First-principles data

compound; space group; functional; remark; result
Na₄MoWO₈; F4̄3m; r2SCAN; doubtful; m_e* 7.93 m₀
ZrVN₂; P4/mmm; LDA; -; "DOS within ~0.2 eV of E_F 0.752 states/eV per atom; mean Fermi velocity ⟨v_F⟩ 4.324 10⁵ m/s"